r²SCAN gives Cl-for-Si substitution at the Σ11 (113)[1-10] symmetric tilt grain boundary in cubic fluorite-type NiSi2 (solute swapped for a Si atom 2.8 Å from the plane of the boundary, one per 0.72 nm² of boundary area) (remark: not checked against measurements) an energy change on moving the solute from a substitutional site in bulk NiSi2 to the segregation site of -0.79 eV.